crystal; space group; system; theory; remark; result
skutterudite LaPt4Ge12; -; neutral Ge self-interstitial, 34 atoms/cell; hybrid DFT (HSE06); -; average DOS within approximately ±0.4 eV of the Fermi level 0.301 states/eV per atom
Ta2TiO6 (tantalum titanium oxide); #12; N at the O position (site 4 of 5), with 4.17% nitrogen; DFT (r2SCAN); -; "average DOS within approximately ±0.4 eV of the Fermi level 0.324 states/eV per atom; spin polarisation near the Fermi level 41.91 %; total spin moment ms of the cell 6.842 μ_B; maximum atom-resolved spin moment 0.898 μ_B"
VPt4S3Se7; #8; sheet, 2-layer; rVV10; -; cleavage energy 0.5 J m⁻²
PbO; Pnma; sheet, 4 layers; BEEF-vdW; doubtful; electron band mass 0.27 m₀